DFT results

Si vacancy near the interface of SiO2 on the (1-100) face of 4H-SiC, 3-C, 1-O bonded site in 4H-SiC, 1.0 Å from interface 1 by TASK (remark: one site in one model; one charge is only metastable; includes a wider rearrangement of the stack; its rebonding leaves an atom further out short of a bond; not converged with the cell's size; the same calculation in HSE06 missed its lab check) → thermodynamic charge-state transition energy (-2/-3) measured from the valence band top of 4H-SiC 3.49 eV, thermodynamic charge-state transition energy (-3/-4) measured from the valence band top of 4H-SiC 3.19 eV